Calculations on a (10-10) slab of Ni3Sr2 (P-3m1) (d_slab = 3.5 Å) with PET-OMat-S (machine-learned potential) yield a surface energy of 1.12 J/m2.
With PBEsol, we obtain for a (110) slab of ordered Ta0.625Nb0.375 (P4/mmm) (d_slab = 7.0 Å) (remark: doubtful) a density of states within about 0.2 eV of the Fermi level of 1.338 states/eV per atom.